Calculated properties

At the HSE06 hybrid DFT level, Sc3GeN (#221) (pressure: 6 GPa) shows a theoretical E_gap of 0.0 eV.

At the HISS level, Ta2Se3 (#11) ((100) in-plane biaxial strain of +0.75%) shows a theoretical E_gap of 0.0 eV.

At the PBEsol+D3(BJ) level, PbCdF4 (#123) shows a theoretical minimum direct band gap of 3.495 eV.

According to EAM (force field), Co3Ni (#123) has an arithmetic mean of the Voigt and Reuss shear moduli of 66.65 GPa, a VRH-averaged elastic modulus E of 177.7 GPa, a VRH Poisson's ratio of 0.333, a longitudinal acoustic velocity (polycrystalline average) of 5.500 km/s, a shear sound speed (polycrystalline) of 2.751 km/s and an elastic Debye temperature θD of 411.9 K.

At the MGGAC level, C26H18Se2 (#2) (remark: doubtful) shows a directional harmonic mean hole mass ⟨1/mh*⟩⁻¹ of 4.019 m_e.

According to DFT (PBEsol), Cs2SnF6 (#225) has a mean atomic volume of 21 Å³ per atom.

According to PET-OMAD-S (machine-learned potential), Zr5Sb4 (#193) ((11-20) in-plane biaxial strain of -1%) has an energy difference ΔE with respect to the unstrained lattice of 2.797 meV per atom and an average in-plane stress (tensile positive) of -2.159 GPa.

At the PET-OMat-S (machine-learned potential) level, Y3Sc3B2N8 (#160) shows an E_f of -0.9 eV per atom.

At the HSE06 hybrid DFT level, zinc-blende CdSe ((110)-plane biaxial strain: +2.4%, cell clamped out of plane) shows a theoretical minimum direct band gap of 1.307 eV, a directional harmonic mean hole mass ⟨1/mh*⟩⁻¹ of 0.275 m_e, an energy difference ΔE with respect to the unstrained lattice of 10.81 meV per atom and an average in-plane stress (tensile positive) of 2.507 GPa. Measurements on unstrained CdSe (P63mc) find a hole mass of 0.6 m_e (density-of-states). Measurements on unstrained CdSe (zincblende, F-43m) find a band gap of 1.67 eV.

According to DFT (PBEsol), MoRu12 (#204) ((001) in-plane biaxial strain of -0.75%) has a D(E) averaged from about 0.4 eV below to about 0.4 eV above EF of 1.091 states/eV per atom, an energy difference ΔE with respect to the unstrained lattice of 3.193 meV per atom and an average in-plane stress (tensile positive) of -4.398 GPa.

According to DFT (PBEsol), TiIr (#123) has an E_f of -0.9 eV per atom.

At the DFT (PBEsol) level, ordered In2CS0.5Se0.5 (#82) shows a mean atomic volume of 21 Å³ per atom.